LAK + Boltzmann transport run on Si adatom on bcc Mo(110), one per surface cell, 112 Å² surface cell (remark: the same calculation in r2SCAN missed its lab check) finished: non-specularity 1 − p of electron scattering (0 if specular) = 0.351, (ρ_film − ρ_0)·t/2 for a thick film with two identical surfaces, averaged over current directions = 3.82 μΩ cm nm, (ρ_film − ρ_0)·t/2 for a thick film with two identical surfaces, j ∥ [001] = 4.79 μΩ cm nm, (ρ_film − ρ_0)·t/2 for a thick film with two identical surfaces, j ∥ [1-10] = 2.86 μΩ cm nm, diffuse scattering cross-section per defect, σ_diff = 29.0 Å², rise in ρd above the clean-surface value, normalised to one defect per nm² = 3.15 μΩ cm nm
LAK + Boltzmann transport run on fcc Ir(100) with an O coverage of 14.4 atoms/nm², randomly deposited and annealed, mean of 2 samples, 118 Å² surface cell (remark: the same calculation in r2SCAN missed its lab check) finished: non-specularity 1 − p of electron scattering (0 if specular) = 0.766, (ρ − ρ_bulk)·d per surface of a thick film = 5.75 μΩ cm nm